Formula; System; Theory; Remark; Shortest Si-Si bond distance [Å]; Longest Si–Si bond [Å]; Si(surface)-Mn(adsorbate) bond distance [Å]
silicon (100) surface in the 2×1 reconstruction with one hydrogen atom bonded to each dimer atom; "surface Si atom (bonded to 3 Si, and to Mn of the adsorbate; 0.1 Å above the adsorbate-free surface's top heavy atom) beside the adsorbed product of the step Si-H* + Mn(EtCp)2 → Si-Mn(EtCp)* + EtCpH, coverage 0.85 per nm²"; r2SCAN+rVV10; the product may have lower forms; 2.36; 2.42; 2.45